| Compound | Space group | Case | Theory | Result | expt. |
|---|---|---|---|---|---|
| Sr2HfNiO6 | P4/mmm | under biaxial strain of -2.25% in the (110) plane | DFT-r2SCAN | lattice parameter along the a axis 4.003 Å; lattice parameter c 7.589 Å; density ρ 6.948 g/cm^3; average nearest-neighbor distance ⟨dNN⟩ 2.068 Å; shortest Sr nearest-neighbour distance 2.661 Å; distance from strontium to the furthest atom in its first coordination sphere 2.885 Å | - |
| C2H6Se6 | P21/c | at 2 gigapascals | r²SCAN+D3(BJ) | lattice parameter along the a axis 8.261 Å; b-axis length 3.886 Å; lattice parameter c 14.63 Å; density ρ 3.751 g/cm^3; average nearest-neighbor distance ⟨dNN⟩ 1.526 Å; shortest C nearest-neighbour distance 1.442 Å | - |
| YbPd2Pt | P4/mmm | - | DFT-r2SCAN | lattice parameter along the a axis 4.103 Å; density ρ 14.27 g/cm^3; distance from ytterbium to the furthest atom in its first coordination sphere 2.901 Å | - |
| SrYMg4Pt2 | Amm2 | +2% uniaxial strain along [100] | DFT-r2SCAN | lattice parameter along the a axis 8.432 Å; b-axis length 4.171 Å; lattice parameter c 10.56 Å; density ρ 5.935 g/cm^3; average nearest-neighbor distance ⟨dNN⟩ 2.818 Å; shortest Y nearest-neighbour distance 2.975 Å | - |
| Ac2O3 | P-3m1 | under biaxial strain of -2% in the (0001) plane | DFT-HSE06 | lattice parameter along the a axis 3.995 Å; lattice parameter c 6.469 Å; density ρ 9.324 g/cm^3; average nearest-neighbor distance ⟨dNN⟩ 2.496 Å; shortest O nearest-neighbour distance 2.419 Å; distance from oxygen to the furthest atom in its first coordination sphere 2.806 Å | unstrained Ac2O3 (hexagonal, P-3m1): a = 4.078 Å, density 9.19 g/cm³ (293 K) |
| Ni4CuAgIn6 | P2/m | under uniaxial strain of +2.4% in the [100] direction | DFT-r2SCAN | lattice parameter along the a axis 5.384 Å; b-axis length 8.830 Å; lattice parameter c 5.322 Å; density ρ 8.277 g/cm^3; average nearest-neighbor distance ⟨dNN⟩ 2.648 Å; shortest In nearest-neighbour distance 2.632 Å | - |
| Zr2CoGe2 | C2/m | at 15 gigapascals | DFT-r2SCAN | lattice parameter along the a axis 9.643 Å; b-axis length 3.857 Å; lattice parameter c 9.355 Å; density ρ 8.314 g/cm^3; average nearest-neighbor distance ⟨dNN⟩ 2.444 Å | - |
| CoPt4 | I4/mmm | magnetic ordering: ferromagnetic | DFT-PBEsol | lattice parameter along the a axis 2.721 Å; lattice parameter c 19.17 Å; density ρ 19.64 g/cm^3; average nearest-neighbor distance ⟨dNN⟩ 2.648 Å | - |
| Sc2SeTe2 | R-3m | under biaxial strain of +2.4% in the (0001) plane | r²SCAN+rVV10 | lattice parameter along the a axis 4.091 Å; lattice parameter c 29.40 Å; density ρ 4.958 g/cm^3; average nearest-neighbor distance ⟨dNN⟩ 2.847 Å; shortest Sc nearest-neighbour distance 2.834 Å; distance from scandium to the furthest atom in its first coordination sphere 2.899 Å | - |
| Ni2In-type SrF2 | P63/mmc | at 6 GPa | DFT-HSE06 | lattice parameter along the a axis 4.084 Å; lattice parameter c 5.502 Å; density ρ 5.250 g/cm^3; average nearest-neighbor distance ⟨dNN⟩ 2.482 Å; shortest Sr nearest-neighbour distance 2.358 Å; distance from strontium to the furthest atom in its first coordination sphere 2.358 Å | SrF2 (Fm-3m) at ambient pressure: density 4.24 g/cm³ (theoretical full density) |
| NiAgGa4 | P4/mmm | under uniaxial strain of -3% in the [001] direction | DFT-r2SCAN | lattice parameter along the a axis 4.061 Å; lattice parameter c 6.075 Å; density ρ 7.384 g/cm^3; average nearest-neighbor distance ⟨dNN⟩ 2.466 Å; shortest Ni nearest-neighbour distance 2.429 Å; distance from nickel to the furthest atom in its first coordination sphere 2.429 Å | - |
| B10N8AsP | C222 | - | DFT-r2SCAN | lattice parameter along the a axis 3.829 Å; b-axis length 19.26 Å; lattice parameter c 3.829 Å; density ρ 3.836 g/cm^3; average nearest-neighbor distance ⟨dNN⟩ 1.637 Å | - |
| HfZrAg8 | C2/m | +1.2% uniaxial strain along [100] | DFT-r2SCAN | lattice parameter along the a axis 5.177 Å; b-axis length 14.59 Å; lattice parameter c 5.136 Å; density ρ 10.40 g/cm^3; average nearest-neighbor distance ⟨dNN⟩ 2.882 Å; shortest Zr nearest-neighbour distance 2.915 Å | - |
| ZrSn3S7Te | P3m1 | under uniaxial strain of +1.6% in the [1-100] direction | r²SCAN+rVV10 | lattice parameter along the a axis 3.752 Å; lattice parameter c 24.23 Å; density ρ 4.540 g/cm^3; average nearest-neighbor distance ⟨dNN⟩ 2.607 Å; shortest Sn nearest-neighbour distance 2.580 Å; distance from tin to the furthest atom in its first coordination sphere 2.619 Å | - |
| TaPt3Se8 | C2/m | under uniaxial strain of +0.8% in the [001] direction | r²SCAN+D3(BJ) | lattice parameter along the a axis 23.49 Å; b-axis length 3.667 Å; lattice parameter c 6.415 Å; density ρ 8.719 g/cm^3; average nearest-neighbor distance ⟨dNN⟩ 2.529 Å; shortest Ta nearest-neighbour distance 2.575 Å | - |
| LaNi2Ga | P63/mmc | - | DFT-r2SCAN | lattice parameter along the a axis 4.185 Å; lattice parameter c 9.604 Å; density ρ 7.433 g/cm^3; average nearest-neighbor distance ⟨dNN⟩ 2.538 Å | - |
| V2WO8 | Cmm2 | -1% biaxial strain in the (001) plane | DFT-r2SCAN | lattice parameter along the a axis 3.656 Å; b-axis length 19.08 Å; lattice parameter c 4.032 Å; density ρ 4.886 g/cm^3; average nearest-neighbor distance ⟨dNN⟩ 1.734 Å; shortest V nearest-neighbour distance 1.599 Å | - |
| Bi2Sb2STe5 | P2/m | under biaxial strain of +1% in the (001) plane | HSE06+D3 | lattice parameter along the a axis 7.432 Å; b-axis length 4.296 Å; lattice parameter c 10.40 Å; density ρ 6.861 g/cm^3; average nearest-neighbor distance ⟨dNN⟩ 3.004 Å; shortest Bi nearest-neighbour distance 3.035 Å | - |
| CrAu2 | Pnma | at 3 gigapascals | DFT-PBEsol | lattice parameter along the a axis 4.887 Å; b-axis length 4.622 Å; lattice parameter c 8.382 Å; density ρ 15.64 g/cm^3; average nearest-neighbor distance ⟨dNN⟩ 2.760 Å; shortest Au nearest-neighbour distance 2.742 Å | - |
| Pt5PdS12 | C2/m | -0.8% uniaxial strain along [100] | r²SCAN+D3(BJ) | lattice parameter along the a axis 6.071 Å; b-axis length 10.63 Å; lattice parameter c 10.81 Å; density ρ 7.104 g/cm^3; average nearest-neighbor distance ⟨dNN⟩ 2.380 Å; shortest Pd nearest-neighbour distance 2.383 Å | - |
| Ta2WMo6 | C2/m | under uniaxial strain of -1% in the [001] direction | DFT-r2SCAN | lattice parameter along the a axis 13.18 Å; b-axis length 4.501 Å; lattice parameter c 5.227 Å; density ρ 12.89 g/cm^3; average nearest-neighbor distance ⟨dNN⟩ 2.729 Å; shortest Mo nearest-neighbour distance 2.719 Å | - |
| InGa3Al4As8 | C2 | at 3 gigapascals | DFT-HSE06 | lattice parameter along the a axis 11.31 Å; b-axis length 11.32 Å; lattice parameter c 7.998 Å; density ρ 4.726 g/cm^3; average nearest-neighbor distance ⟨dNN⟩ 2.436 Å; shortest Ga nearest-neighbour distance 2.424 Å | - |
| 1T-ZrSe2 | P-3m1 | at 0.5 gigapascals | r²SCAN+D3(BJ) | lattice parameter along the a axis 3.775 Å; lattice parameter c 6.107 Å; density ρ 5.491 g/cm^3; average nearest-neighbor distance ⟨dNN⟩ 2.685 Å; Zr-site bond length averaged over the 6 nearest neighbours 2.685 Å | ZrSe2 (hexagonal, P-3m1) at ambient pressure: density 5.48 g/cm³; ZrSe2 (octahedral coordination, P-3m1) at ambient pressure: a = 3.77, c = 6.138 Å |
| C4H5BrN2O | P-1 | - | r²SCAN+D3(BJ) | lattice parameter along the a axis 6.233 Å; b-axis length 7.052 Å; density ρ 2.078 g/cm^3; average nearest-neighbor distance ⟨dNN⟩ 1.227 Å; shortest H nearest-neighbour distance 1.008 Å; distance from hydrogen to the furthest atom in its first coordination sphere 1.093 Å | - |